Calculated properties

Within r²SCAN, Ta5W6Mo (#71) is found to have an avg. Im ε_inter for λ from 800 to 2500 nm of 28.